Computed values

[DFT-r2SCAN] monoclinic Ra2BiCmO6 (C2/m): electron effective mass m* parallel to the reciprocal axis a* = 0.27 m_0, electron mass parallel to the b-axis = 0.30 m_0, conduction-band effective mass along c = 0.30 m_0
[r2SCAN+U] trigonal TlNiAlF6 (P312): Bader volume averaged over Tl sites = 31.9 Å3, Bader volume averaged over Ni sites = 9.1 Å3, Bader volume averaged over Al sites = 3.0 Å3, Bader volume averaged over F sites = 14.8 Å3
[DFT-HSE06] tetragonal YCrO4 (I4122): calculated smallest direct gap = 2.30 eV
[r2SCAN+U] monoclinic Li2CoCl4 (P2/m): rate of change of the band gap with pressure = -27.7 meV/GPa, calculated volumetric deformation potential of the energy gap = 0.76 eV, calculated derivative of the smallest direct gap with respect to ln V = 1.03 eV, volume dependence of the magnetic moment, ∂ln m/∂ln V = 0.00, hydrostatic bulk modulus = 27.3 GPa
[DFT-HSE06] monoclinic ordered TiBr1.5Cl1.5 (Pm): size of the largest magnetic moment inside any titanium atomic sphere = 0.74 Bohr magnetons
[DFT-r2SCAN] NiGeAs4 (P21/c): imaginary dielectric function ε2 (interband only) at 0.5 eV = 34, imaginary dielectric function ε2 (interband only) at 0.75 eV = 46, imaginary dielectric function ε2 (interband only) at 1 eV = 40, imaginary dielectric function ε2 (interband only) at 1.25 eV = 36, imaginary dielectric function ε2 (interband only) at 1.5 eV = 35, imaginary dielectric function ε2 (interband only) at 2 eV = 31
[DFT-r2SCAN] Ag4AuF5 (Immm): stiffness matrix element C11 = 71.8 GPa, stiffness matrix element C12 = 86.5 GPa, stiffness matrix element C13 = 35.1 GPa, stiffness matrix element C22 = 137 GPa, stiffness matrix element C23 = 57.9 GPa, stiffness matrix element C33 = 131 GPa
[r2SCAN+rVV10] CsScP2Se7 (C2): Bader volume averaged over Cs sites = 39.1 Å3, Bader volume averaged over Sc sites = 10.9 Å3, Bader volume averaged over P sites = 14.9 Å3, Bader volume averaged over Se sites = 34.5 Å3
[r2SCAN+rVV10] orthorhombic C12H12HoNaO12 (C2221): average Bader charge of Na = 0.91 e, average Bader charge of Ho = 2.30 e, average Bader charge of H = 0.36 e, average Bader charge of C = 0.64 e, average Bader charge of O = -1.27 e
[DFT-r2SCAN] tetragonal Ag2BeSiSe4 (I-4): occupation n_4d per Ag atom = 9.9, Ag 4d-band center vs. VBM (occupied states) = -3.07 eV, occupation n_3p per Si atom = 2.3, occupation n_4p per Se atom = 4.6, Se 4p-band center vs. VBM (occupied states) = -2.93 eV
[DFT-r2SCAN] monoclinic Ba2PbTeO6 (C2/m): ΔEf = -2.11 eV/atom
[DFT-r2SCAN] Hf6BSb2 (P-62m): absorption cross section per particle volume (C_abs/V) for a small sphere immersed in water, 400 to 700 nm = 15 μm²/μm³, absorption cross section per particle volume (C_abs/V) for a small sphere immersed in water, 700 to 1350 nm = 3.7 μm²/μm³